Simulation summary

We ran DFT (PBEsol) on MgTiCdGa in Pmmm (-1.5% biaxial strain in the (010) plane) and found that its density of states within about 0.2 eV of the Fermi level is 0.481 states/eV per atom, its mean Fermi velocity is 4.209 10⁵ m/s, its energy relative to the unstrained cell is 4.640 meV/atom and its mean in-plane stress, positive in tension is -2.684 GPa.
We ran OFR2 on tetragonal Pt$_{3}$ScGe in #99 and found that its density of states within about 0.2 eV of the Fermi level is 0.372 states/eV per atom.
We ran DFT-LDA on orthorhombic IrW in #65 (+1.5% [001]/[100] shear strain) and found that its density of states within about 0.2 eV of the Fermi level is 0.734 states/eV per atom and its mean Fermi velocity is 4.119 10⁵ m/s.
When orthorhombic RhCr in #51 is calculated with WC, the density of states within about 0.2 eV of the Fermi level is 1.016 states/eV per atom and the mean Fermi velocity is 3.461 10⁵ m/s.
We ran r2SCAN meta-GGA on orthorhombic Ni$_{7}$Mn in #65 and found that its density of states within about 0.2 eV of the Fermi level is 0.816 states/eV per atom, its spin polarisation near the Fermi level is -65.51 % and its largest spin moment on one atom is 3.534 μB.
When tetragonal Ga$_{5}$IrNb in #123 (under 10 GPa pressure) is calculated with r2SCAN meta-GGA, the density of states within about 0.2 eV of the Fermi level is 0.418 states/eV per atom.
When monoclinic ordered Y$_{2}$Se$_{0.5}$Te$_{2.5}$ in #12 (in the unit cell of Y$_{4}$STe$_{5}$) is calculated with r2SCAN meta-GGA, the density of states within about 0.2 eV of the Fermi level is 0.103 states/eV per atom, the shear modulus (Hill average) is 21.68 GPa, the Young's modulus (Hill average) is 54.68 GPa, the Poisson's ratio (Hill average) is 0.261, the longitudinal speed of sound in a polycrystal is 3.535 km/s and the transverse speed of sound in a polycrystal is 2.010 km/s.
When rock-salt YSe in Fm-3m (at 4.5 GPa) is calculated with rSCAN, the density of states within about 0.2 eV of the Fermi level is 0.460 states/eV per atom and the mean Fermi velocity is 9.047 10⁵ m/s.
When rhombohedral Cu$_{6}$Ir in #166 is calculated with DFT (PBEsol), the density of states within about 0.2 eV of the Fermi level is 0.412 states/eV per atom.
When rhombohedral BiHf$_{2}$As in #166 is calculated with WC, the density of states within about 0.2 eV of the Fermi level is 0.429 states/eV per atom and the mean Fermi velocity is 4.042 10⁵ m/s.
We ran DFT (PBEsol) on tetragonal Ga$_{4}$Ni$_{5}$Mn in #123 (under 10 GPa pressure) and found that its density of states within about 0.2 eV of the Fermi level is 0.509 states/eV per atom, its spin polarisation near the Fermi level is -7.53 % and its largest spin moment on one atom is 3.174 μB.
We ran WC on α-Ta$_{2}$C and found that its density of states within about 0.2 eV of the Fermi level is 0.241 states/eV per atom and its mean Fermi velocity is 4.431 10⁵ m/s.
When monoclinic Ni$_{2}$Rh$_{3}$Mo$_{5}$ in #8 (under 10 GPa pressure) is calculated with BLYP, the density of states within about 0.2 eV of the Fermi level is 0.896 states/eV per atom.
We ran DFT (PBEsol) on hexagonal AgY$_{2}$ in #189 (under 2 GPa pressure) and found that its density of states within about 0.2 eV of the Fermi level is 0.774 states/eV per atom.
We ran optB88-vdW on monoclinic MoSnS$_{4}$ in #10 and found that its density of states within about 0.2 eV of the Fermi level is 0.388 states/eV per atom.
When tetragonal Sn$_{5}$InAg in #123 is calculated with r2SCAN meta-GGA, the density of states within about 0.2 eV of the Fermi level is 0.507 states/eV per atom.